Calculated properties

monoclinic LiCO$_{2}$ (P2$_{1}$/c), $\mathrm{Si_{C}}$, 6.25% Si by AM05 → computed maximum bandgap in the neighbourhood of the Fermi energy 3.623 eV, computed occupied-unoccupied gap 3.623 eV
monoclinic AlLa$_{2}$Si (P2$_{1}$/m) by PBEsol → V/N 26.4 Å^3/atom
monoclinic Ag$_{4}$SiSe$_{4}$ (Cm), (010) facet, 4.4 Å film by r2SCAN → surface formation energy 0.42 J/m2
Bi2SO6 (C2/c) by PBEsol → bulk elastic modulus 107 GPa